DFT results

| Crystal | Space group | Case | measured | Functional | Remark | Resistivity at 300 K [μΩ cm] |
|---|---|---|---|---|---|---|
| copper zirconium germanide CuZrGe | I4/mmm, no. 139 | using the CuTiGe cell parameters | - | r2SCAN meta-GGA | - | 9.5 |
| Zr3HfAl8 | P3m1 | - | - | DFT (PBEsol) | doubtful | 42.0 |
| tantalum carbide Ta3C2 | R-3m, no. 166 | - | - | r2SCAN meta-GGA | - | 14.2 |
| alpha-VIr | - | - | - | DFT (PBEsol) | - | 20.8 |
| Cu7Ge | Fm-3m | +0.75% shear strain between [110] and [001] | - | r2SCAN meta-GGA | - | 6.3 |
| MgZr2Al | I4/mmm | - | - | DFT (PBEsol) | - | 30.2 |
| zirconium ruthenium antimonide ZrRu2Sb | P4/mmm, no. 123 | - | - | r2SCAN meta-GGA | - | 58.5 |
| NiSi2 | Fm-3m | - | resistivity 50 μΩ cm (approximate) | DFT (PBEsol) | - | 10.9 |
| niobium hydride Nb2H | C222, no. 21 | - | - | DFT (PBEsol) | - | 13.5 |
| intermetallic La2AgCu3 | Pmm2, no. 25 | - | - | DFT (PBEsol) | - | 25.0 |
| Ga2NP | R3m, no. 160 | -2% axial strain in the [1-100] direction | - | DFT (PBEsol) | doubtful | 39.5 |
| palladium cadmium phosphide Pd5CdP | P4/mmm, no. 123 | - | - | DFT (PBEsol) | - | 10.6 |
| tantalum niobium molybdenum phosphide Ta2NbMoP4 | P3m1, no. 156 | - | - | DFT (PBEsol) | - | 26.6 |
| TaHfInC | P-6m2 | on the lattice of TaNbInC | - | DFT (PBEsol) | - | 23.2 |
| AuCu5Sn2 | I4/mmm | on the lattice of AuCu5Ga2 | - | r2SCAN meta-GGA | - | 4.7 |
| intermetallic NiCu2Pt | P4/mmm, no. 123 | - | - | r2SCAN meta-GGA | - | 6.0 |
| intermetallic Y2InSn | Amm2, no. 38 | - | - | r2SCAN meta-GGA | - | 36.3 |
| zirconium nickel copper silicide ZrNiCuSi2 | I-4m2, no. 119 | - | - | DFT (PBEsol) | - | 12.0 |
| intermetallic AgZn5 | P-62m, no. 189 | - | - | r2SCAN meta-GGA | - | 6.0 |
| TaV2N | C2/m | - | - | DFT (PBEsol) | - | 22.9 |
| bcc molybdenum | - | -0.5% axial strain in the [110] direction | unstrained Mo (Im-3m): resistivity 5.6 μΩ cm (bulk) | DFT (PBEsol) | - | 5.2 |
| titanium molybdenum silicide Ti3MoSi2 | Cmmm, no. 65 | - | - | DFT (PBEsol) | - | 53.1 |
| intermetallic Sc3LaAl8 | P3m1, no. 156 | - | - | r2SCAN meta-GGA | - | 31.9 |
| Hf4AlC2Se | P-6m2, no. 187 | - | - | DFT (PBEsol) | - | 16.6 |